DFT results

crystal  symmetry  method  result
GeClF  P2<sub>1</sub>3  DFT-r2SCAN  formation energy -1.47 eV/atom
Ca<sub>2</sub>ScO<sub>3</sub> (calcium scandium oxide)  Immm  DFT-r2SCAN  bulk modulus 138 GPa